Compound  System  Theory  Remark  Result
amorphous SiO2 with 4.1 OH per nm², carrying the product of O-H* + MoCp2H2 → O-MoH(C5H5)2* + H2  reaction MoH(C5H5)2* + H2 → MoH2(C5H5)* + CpH, supercell area of 1.45 nm²  HSE06-D3(BJ)//r2SCAN+rVV10  not checked against measurements; from a constrained structure, not a true saddle; one patch of a glass that a learned potential made; the precursor's own reaction is doubtful; the slab has a lower form  activation barrier from the adsorbed state 1.95 eV; ETS − E(separated reactants) 1.79 eV
Si(100)-(2×1), with one H on each dimer atom  reaction Si-H* + SiH4 → Si-SiH3* + H2 (ligand exchange on a hydrogen-ended surface), 1.18 nm² cell  r2SCAN+rVV10  not checked against measurements  activation energy from the adsorbed state 2.48 eV; relative energy of the TS (separated reactants = 0) 2.29 eV; reverse activation barrier Ea,r with respect to the adsorbed products 2.47 eV; overall barrier Eb (biggest climb from any state to a downstream state, up to and including desorption) 2.48 eV